Simulation summary

Within DFT (LDA), lanthanum dihydride (Fm$\bar{3}$m) (on the lattice of LuH2) is found to have a density of electronic states g(E) within roughly 0.2 eV on either side of the Fermi level of 0.215 states/eV per atom, a mean magnitude of the group velocity on the Fermi surface of 7.456 10⁵ m/s, an elastic modulus C$_{11}$ of 153.0 GPa, an elastic modulus C$_{12}$ of 203.3 GPa and an elastic modulus C$_{44}$ of -10.41 GPa. WTa$_{3}$C$_{2}$N$_{2}$ (Cm) (+1.2% biaxial strain in the (100) plane) was studied in DFT-PBE, where its density of electronic states g(E) within roughly 0.2 eV on either side of the Fermi level equals 0.404 states/eV per atom, its strain energy per atom equals 7.311 meV per atom and its direction-averaged in-plane stress σ$_{ip}$ (positive for tension) equals 8.787 GPa.